Calculated properties

Task: estimate the ωB97X-D3(BJ) result for the encounter complex in the gas-phase silyl-transfer reaction between MoI4 and SiH4 yielding Mo(SiH3)I3 and HI (spin triplet).
Answer: r(H–I) for the bond made in the reaction 3.48 angstrom and bond order (Mayer) of the H–I bond formed on going from reactants to products 0.00

Task: estimate the ωB97X-D3(BJ) result for the reactant-side complex (gas-phase protolysis, TiI4 + N2H4 → Ti(NH2NH)I3 + HI) (spin multiplicity 1).
Answer: r(H–I) for the bond made in the reaction 2.88 angstrom and bond order (Mayer) of the H–I bond formed on going from reactants to products 0.03

Task: estimate the ωB97X-D3(BJ) result for the transition state for the gas-phase reaction of HfI4 with Si(OH)2(OSiH3)2 to give Hf(OSi(OH)(OSiH3)2)I3 and HI (singlet path; second reactant: a molecular model of a geminal silanol; surface modeled: silica) (remark: another of the model's groups binds in the highest saddle, which may lie too low).
Answer: r_H–I (forming bond) 1.72 angstrom and forming-bond H-I Mayer BO 0.72

Q: What does ωB97X-D3(BJ) give for the transition state of the gas-phase reaction HfI4 + Si(OH)(CH3)(OSiH3)2 → Hf(OSi(CH3)(OSiH3)2)I3 + HI (singlet path; second reactant: a molecular model of a silanol beside a methyl; surface modeled: a low-k organosilicate) (remark: another of the model's groups binds in the highest saddle, which may lie too low)?
A: The r_H–I (forming bond) is 1.70 angstrom and the forming-bond H-I Mayer BO is 0.75.

Task: estimate the ωB97X-D3(BJ) result for the encounter complex in the gas-phase silyl-transfer reaction between CuI and SiH4 yielding Cu(SiH3) and HI (spin multiplicity 1).
Answer: r(H–I) for the bond made in the reaction 3.98 angstrom and bond order (Mayer) of the H–I bond formed on going from reactants to products 0.00